Simulation summary

Crystal & Symmetry & System & Method & Remark & Result \\
\hline
Si3≡Si• dangling bond near the Al2O3/Si(001) interface & - & 0.9 Å into the Si from interface 1, the upper (001) face of Si against Al2O3, total charge 0, reaction: Si-H + NH3 → Si-NH2 + H2 & r2SCAN + transition-state theory with a kT/h prefactor & one path at one site in one model; an end point may not be fully relaxed; more than one step, with one saddle converged; not checked against measurements & log10 of the ZPE-corrected reverse rate constant in s⁻¹ at 125 °C -5.7; log10 of the ZPE-corrected reverse rate constant in s⁻¹ at 400 °C 2.1 \\
pristine Ir(111) & - & C atom (in C5H7O2; bonded to O and 2 C; one of 2 alike) of the adsorbed product of the step Cu(acac)2 → Cu(acac)* + acac*, θ = 0.98 nm⁻² & PBEsol ΔSCF on r2SCAN+rVV10 geometries & not checked against measurements; the product may have lower forms & XPS chemical shift of C 1s vs. C bonded to 4 H in CH4(g) (adsorbate-free surface work function added) 0.42 eV \\
SiH3Cl adsorbed on Ni-terminated δ-Ni2Si(100) (axes b < a < c) precovered with 22.9 Ni per nm² & - & 1.05 nm² cell & rev-vdW-DF2 & an adsorbed state may be short-lived; it may split as it lands & shortest interfacial Si–Ni bond, adsorbate Si to surface Ni 2.27 Å; shortest interfacial H–Ni bond, adsorbate H to surface Ni 1.50 Å; maximum Si-H bond length within the adsorbate 1.88 Å; adsorbate Si–Cl bond length 2.12 Å \\
a single Al adatom on Ti(0001) under 3% of biaxial tension & - & - & r2SCAN+rVV10 & this method missed its lab check on metal adatoms & adatom adsorption energy, E_ads = E(slab+atom) − E(slab) − E(atom) -3.556 eV \\
gaseous InH2(hmds) & - & name: (bis(trimethylsilyl)amido)dihydridoindium & G0W0@ωB97X-D3(BJ)//ωB97X-D3(BJ) & not checked against measurements & vertical ionization energy from occupied level 8 (counted from the HOMO, degenerate levels as one) 13.8 eV; vertical ionization energy from occupied level 9 (counted from the HOMO, degenerate levels as one) 14.1 eV; vertical ionization energy from occupied level 10 (counted from the HOMO, degenerate levels as one) 14.5 eV; vertical ionization energy from occupied level 11 (counted from the HOMO, degenerate levels as one) 15.3 eV; vertical ionization energy from occupied level 12 (counted from the HOMO, degenerate levels as one) 16.2 eV; vertical ionization energy from occupied level 13 (counted from the HOMO, degenerate levels as one) 21.9 eV \\
[Cu(C10H8N2)(H2O)4]²⁺ in aqueous solution & - & octahedral, doublet, ligand bound by 2 ring N; ligand, in any protonation state: 2,2′-bipyridine & ωB97M-V/SMD//B3LYP-D4 with no outer waters & - & Wiberg bond order of the Cu–N(ring) bond 0.25; minimum Cu–water Wiberg bond order 0.06; highest Wiberg bond index (WBI) between Cu and a coordinated water molecule 0.15 \\
In2O3 with an amorphous structure & - & In atom (bonded to 6 O at 2.05 to 2.38 Å), pristine structure from quench run 6 & LAK on r2SCAN geometries & such values missed their lab check, which had only other elements; a learned potential made the glass & C_Q (e²qQ/h) of ¹¹⁵In -250 MHz \\
amorphous In-Ga-Zn-O (In:Ga:Zn = 4:1:1) & - & O atom (neighbours Ga at 1.88 Å (which has 4 O), Zn at 1.93 Å (4 O), Zn at 2.00 Å (4 O), In at 2.39 Å (6 O)), quenched, defect-free, sample ID 7, 1 eV broadening applied, energy calibrant: measured ZnO peak & LAK with a full core hole on r2SCAN geometries & such values missed their lab check; a learned potential made the glass & rising-edge energy at 0.25 Mb in the O K-edge absorption spectrum 532.37 eV; O K-edge absorption centroid position in the 528–548 eV window 538.51 eV; position of the 1st of 4 absorption peaks at the O K edge 534.5 eV; O K-edge XAS peak position (peak 2 of 4) 536.7 eV; O K-edge photoabsorption peak location (no. 3 of 4) 540.2 eV; O K-edge XANES peak energy (peak 4 of 4) 544.9 eV \\
aminated monoclinic HfO2(001) with surface densities of 3.8 bridging NH2/nm² and 3.8 bridging OH/nm² & - & band of the Hf-N stretch of NH2 bonded to two Hf (one mode per cell) at the reacting site after the step N-H* + MoO2Cl2 → N-MoO2Cl* + HCl, computational cell 1.1 nm² in area & GGA-PBEsol & not checked against measurements; the product may have lower forms; less sure, as it couples to atoms that were held & infrared intensity per cell for polarization perpendicular to the surface 0.6 km/mol \\
MgZnO2 & Pmc21 & Nb on Mg's site, an ordered alloy & DD-RSH-CAM & - & nearest-neighbour distance d_NN of Nb (neighbour: O), charge +3 1.83 Å; Δr(Nb) from the lattice site, q = +3 0.05 Å; nearest-neighbour distance d_NN of Nb (neighbour: O), charge +2 1.90 Å; Δr(Nb) from the lattice site, q = +2 0.19 Å; nearest-neighbour distance d_NN of Nb (neighbour: O), charge +1 2.01 Å; Δr(Nb) from the lattice site, q = +1 0.25 Å \\
added fluorine atom in amorphous WSi2 & - & single-cell value without ZPE, topmost saddle of the optimal percolation path, neighbors Si (1.69 Å), Si (2.31 Å), Si (2.60 Å) & r²SCAN & not checked against measurements; a most stable site has a host atom moved to another place, and a lower one may have been missed; an unconverged hop may be higher; for H in metallic glasses such barriers are mostly above the measured ones; a learned potential made the glass & activation energy for diffusion 2.89 eV \\
CH3 adsorbed on Si-terminated IrSi(011) (b < a < c) precovered with 12.7 Si nm⁻² & - & slab area 1.57 × 10⁻¹⁴ cm² per cell & rev-vdW-DF2 & this method missed its lab check on clean surfaces & E_ads (negative if bound) -2.80 eV; change in E_ads with respect to the pristine surface (positive = less strongly bound) -0.09 eV \\